Na3Sn2GeP3 (space group Cm) by r²SCAN+rVV10 → formation energy per atom -0.3 eV per atom